Computed values

r2SCAN meta-GGA run on Pd2AsSe in P21/c, No. 14 finished: near-Fermi-level density of states (DOS, window half-width ≈ 0.4 eV) = 0.458 states/eV per atom
r2SCAN meta-GGA run on Al3CuAg4 (110) surface in P2/m, No. 10, 7.4 Å film finished: near-Fermi-level density of states (DOS, window half-width ≈ 0.2 eV) = 0.325 states/eV per atom
HSE06 hybrid DFT run on BeSr3N2O in P4/mmm, No. 123, neutral Be-site vacancy (VBe), 28-atom cell, from the pure elements (remark: doubtful: it includes the strain energy of another functional's geometry) finished: ΔEf = 5.07 eV
HISS run on NaKPH (11-20) surface in P3m1, No. 156, 9.9 Å film finished: calculated band gap = 1.64 eV
DFT (PBEsol) run on LaSi, (001) film, about 12 Å thick, with Sr for the outermost La finished: WF = 3.07 eV
r2SCAN meta-GGA run on MoWCr2N4 in P3m1, No. 156 finished: near-Fermi-level density of states (DOS, window half-width ≈ 0.4 eV) = 0.597 states/eV per atom
DFT (PBEsol) run on HgTe (mercury telluride) in P3221, No. 154, Hg-site Na (NaHg), 1 in 12 finished: energy of substitution = -0.62 eV
PET-OMat-S (machine-learned potential) run on SnTi4C2P in P-6m2, No. 187 finished: minimum optical phonon frequency ω_min at the Γ point (imaginary modes negative) = 99.00 cm-1
HSEsol run on Ag2TeI4 in I4/m, (101) surface, 11.0 Å film finished: calculated band gap = 2.40 eV
r2SCAN+rVV10 run on Ni3VSe4 in P-43m, No. 215, neutral N at an interstitial site (N_i), 32-atom cell, from the pure elements finished: ΔEf = 0.87 eV
PBE0 run on ordered Cd0.25Hg0.75Te in Amm2, No. 38 (remark: doubtful: it includes the strain energy of another functional's geometry) finished: energy relative to the composition-weighted average of CdTe and HgTe in their P42/mnm forms = -0.857 meV atom⁻¹
HSE12s run on NaCuF3 (sodium copper trifluoride) in Pnma, No. 62, (001) surface, 10.7 Å film finished: EA = 2.85 eV
DFT (PBEsol) run on RbBr2Cl in Cm, No. 8 finished: ΔEf = -1.12 eV per atom
HSEsol run on In3Al2N4As in R3m, (11-20) surface, 3.5 Å film finished: ionisation energy = 6.13 eV
PET-OMat-S (machine-learned potential) run on Ni5Pt5Co2 in C2/m, No. 12, Pt-site Ag (AgPt) (next to 8 Ni and 4 Pt), 1 in 15 finished: energy of substitution = 0.70 eV
HSE06 hybrid DFT run on ZnCd3S3Se in Cm, No. 8, Zn-site In (InZn), 1 in 4 finished: calculated widest gap in the density of states around EF = 1.571 eV, calculated HOMO-LUMO gap = 0.000 eV
vdW-DF3-opt1 run on A15 Nb3Si finished: near-Fermi-level density of states (DOS, window half-width ≈ 0.4 eV) = 1.097 states/eV per atom
mBEEF run on OsRbCsO4 (100) surface in I-4, No. 82, 13.2 Å film finished: ionisation energy = 4.32 eV
optB88-vdW run on LiRb2AsO4 in Cmc21, No. 36 finished: calculated widest gap in the density of states around EF = 3.832 eV, calculated HOMO-LUMO gap = 3.832 eV
r2SCAN+rVV10 run on ordered Mg0.5Cd0.5Se in P3m1, No. 156, Se-site P (PSe) (site 5 of 6), 1 in 24 finished: M_tot per cell = 1 Bohr magnetons, largest atomic spin magnetic moment = 0.447 Bohr magnetons
r2SCAN+SOC run on BiGa5Sr5 in P-6m2, No. 187, neutral Sr-site vacancy (VSr) (14-fold site), 33-atom cell, from the pure elements (remark: doubtful: it includes the strain energy of another functional's geometry) finished: ΔEf = 0.51 eV
HISS run on Y3Cu4Zn2 in C2/m, (110) surface, 3.9 Å film finished: calculated band gap = 0.00 eV
PET-OMat-S+D3(BJ) (machine-learned potential) run on cubic barium fluoride in Fm-3m, No. 225, neutral He at an interstitial site (He_i), 24-atom cell, Ba-rich finished: ΔEf = 0.07 eV
DFT (PBEsol) run on Ti4CP2N in P-3m1, No. 164, P-site S (SP), 1 in 8 finished: energy of substitution = -1.08 eV